Simulation summary

| Crystal | Case | Theory | Si-N Wiberg bond order (bond to the leaving group) |
|---|---|---|---|
| TS2 for H$_{3}$PO$_{4}$-assisted Si–N hydrolysis of Si(NH$_{2}$)$_{3}$-NHSi(CH$_{3}$)$_{3}$ (SiCN cluster model) in water | 3 further explicit waters, etchant at 1 mol/L, associative path; at this point: 2 H transfers | ωB97M-V/SMD//B3LYP-D4 | 0.64 |